crystal & space group & case & theory & remark & titanium-47 axial hyperfine parameter b, defined by A∥ = a + 2b [MHz] \\
\hline
monoclinic HfO$_2$ & P2$_1$/c & defect pair of an O vacancy and a substitutional Ti impurity at the Hf site, charge -2, spin 1, on the O site with 4 Hf at a mean 2.20 Å, about C1 symmetry, nucleus: Ti with 6 O at 2.13 to 2.29 Å, part of the defect and with the most spin & PBEsol on HSE06 geometries & transition-metal guests' couplings missed their lab check; the orbital term is left out, and may be large & 2.65 \\